{"formula": "(101) face of α-cristobalite SiO₂ carrying 4.9 NH₂ per nm²", "case": "etch step (*O)2SiF2 + HF(g) → (*O)SiF3 + *OH (HF breaking the Si-O back bond, with a neighbouring group of the surface as the proton's relay; once the site has reacted with 1 HF), 1.63 nm² cell", "xc": "transition-state theory on HSE06-D3(BJ)//r²SCAN+rVV10 with a ωB97M-V cluster correction", "remark": "r2SCAN+rVV10 missed its lab check on barriers; the surface is metastable, as it has a lower form", "log10(r/s⁻¹) for barrier crossing per vacant site from the gas at 1 Torr and 25 °C": -1.8, "log10(r/s⁻¹) for barrier crossing per vacant site from the gas at 1 Torr and 250 °C": -0.3, "log10(r/s⁻¹) for barrier crossing per vacant site from the gas at 1 Torr and 600 °C": 0.5, "log₁₀ of the surface reaction rate constant k (s⁻¹) from the adsorbed state at 25 °C": -0.5, "log₁₀ of the surface reaction rate constant k (s⁻¹) from the adsorbed state at 250 °C": 4.7, "log₁₀ of the surface reaction rate constant k (s⁻¹) from the adsorbed state at 600 °C": 7.4}